Cd3HgZn4Se8 in R3m (at 3 GPa) was studied in r²SCAN, where its electron effective mass m* equals 0.09 m_e.
manganese dichloride in Cmc2_1, no. 36 was studied in rVV10, where its total magnetic moment per atom equals 0.00 Bohr magnetons per atom.